| Compound | Space group | Theory | Average volume per atom [Å³/atom] |
|---|---|---|---|
| BiSb | P2_1/m, No. 11 | PBE | 34.8 |